{"formula": "Bi3Pb4", "sg": "#148", "xc": "r²SCAN+rVV10", "shear modulus [GPa]": 8, "Young's modulus [GPa]": 22}